Computed values

formula & symmetry & method & remark & DOS within ~0.4 eV of E_F [states/eV per atom] \\
\hline
HfZr7C4N & R3m & PBEsol & doubtful: the average over energy may be far from the value at the Fermi level itself, and can even change the other way & 0.386 \\
Y2Ni4AlGe3 & P-4m2 & r2SCAN & - & 0.576 \\